First-principles data

We ran r²SCAN on CdAc (space group Pm-3m, cubic) and found that its total ms (with SOC) is 0.19 μB per formula unit.
We ran r²SCAN on CuIrBa6 (space group R-3, rhombohedral) and found that its total ms (with SOC) is 0.74 μB per formula unit.